First-principles data

Formula	System	Method	Remark	Result
Sn(C6H4O2)(OH)⁻ (aq)	distorted trigonal pyramidal, singlet, ligand bound by 2 phenolic O; ligand, in any protonation state: catecholate	ωB97M-V/SMD//B3LYP-D4 with no outer waters	-	intrinsic atomic orbital charge on Sn 1.03 e; intrinsic atomic orbital charge on the catecholate ligand -1.39 e; intrinsic atomic orbital charge on the hydroxide ligand -0.65 e; intrinsic atomic orbital charge on the most positive H 0.373 e
cluster of 4 Fe atoms on the bare RuO2(110) surface	unreacted on the surface	PBEsol	the same calculation in r2SCAN+rVV10 missed its lab check; the slab's magnetism may be an artefact	energy of the heaped or upright form less the flat-lying form 0.77 eV